* SrMgS₂O₈ (#164): DFT-PBEsol mean electron effective mass 0.52 electron masses
* CaAg₂Te₂ (#164): PET-OMAD-S+D3(BJ) (machine-learned potential) elastic constant C44 8.64 GPa, Poisson's ratio (Hill average) 0.388, longitudinal speed of sound in a polycrystal 3.290 km/s, transverse speed of sound in a polycrystal 1.406 km/s, elastic Debye temperature 161.7 K
* SrMn₂As₂ (#164), fixed SrMn₂P₂ cell: DFT-PBEsol (remark: without LO-TO splitting) highest zone-center phonon frequency 327 cm⁻¹
* ordered PtSe₀.₅S₀.₅ (#69), ε_[100] = -0.75%, uniaxial: OFR2 volume 20 Å³ per atom
* Y₂Ru₂Zn (#71): MACE-MPA-0 (machine-learned potential) (remark: without LO-TO splitting) highest zone-center phonon frequency 191 cm⁻¹
* AlB₃P₃As (#6): DFT (LDA) shear modulus (Hill average) 100.0 GPa, Young's modulus (Hill average) 240.3 GPa, Poisson's ratio (Hill average) 0.202, Vickers hardness (empirical estimate) 15.10 GPa, longitudinal speed of sound in a polycrystal 8.872 km/s, transverse speed of sound in a polycrystal 5.424 km/s
* ScNbCo4 (F-43m): r2SCAN+rVV10 density of states within about 0.2 eV of the Fermi level 1.232 states/eV per atom
* GaAlB₃N₅ (#160), (0001)-plane biaxial strain: +1.5%: MS0 energy relative to the unstrained cell 5.692 meV/atom, mean in-plane stress, positive in tension 8.741 GPa
* GeS2 (Fdd2), -1.6% uniaxial strain along [010]: HSE12s calculated band gap 3.6 eV [experiment: unstrained GeS2 (amorphous): optical gap 3.07 eV (298 K, Tauc gap)]
* Cu₂Te₂S (#12), (001)-plane biaxial strain: +3%: SOGGA volume 22 Å³ per atom
* HfNbN₂ (#164): OFR2 density of states within about 0.2 eV of the Fermi level 0.269 states/eV per atom
* Ta₆CN₂ (#162): DFT (LDA) density of states within about 0.2 eV of the Fermi level 0.314 states/eV per atom